Computed values

formula, method, d_min(adatom–Mo) at the saddle point of the lowest-energy hopping path [Å], elevation above the unadsorbed surface's outermost atom at the activated state of the easiest hop [Å], Bader charge at the transition state for the most favourable hop [e], magnitude of the Hirshfeld atomic spin population N↑ − N↓ of the adatom at the easiest hop's saddle point [μB]
Cl monomer on Mo(110), r2SCAN+rVV10, 2.49, 2.11, -0.63, 0.00